DFT results

## Si5Ge3 (space group P-43m)
GLLB-SC results
average electron effective mass: 0.32 m0

## NbTa (space group Pm-3m, No. 221), with the lattice vectors of TaW
MACE-MPA-0 (machine-learned potential) results
longitudinal sound velocity vl (polycrystalline): 4.879 km s⁻¹
speed of sound (shear waves, polycrystal): 1.604 km s⁻¹
elastic Debye temperature θD: 211.0 K
observed: unstrained Nb0.5Ta0.5 (alloy, Im-3m): Debye temperature 261 K